crystal & symmetry & system & method & result & lab value \\
\hline
tetragonal strontium molybdate(VI) & - & under biaxial strain of +3% in the (100) plane & PBEsol & lowest optical phonon at the zone centre (negative if imaginary) 86.72 cm⁻¹; mean electronic relative permittivity 3.655; long-wavelength refractive index (mean over directions) 1.912 & unstrained SrMoO4 (scheelite, I41/a): refractive index 1.94 (single crystal) \\
CsMgSbBr6 & P312, No. 149 & - & PBEsol & lowest optical phonon at the zone centre (negative if imaginary) 24.42 cm⁻¹; mean electronic relative permittivity 3.457; long-wavelength refractive index (mean over directions) 1.859; birefringence (extraordinary less ordinary index) -0.213 & - \\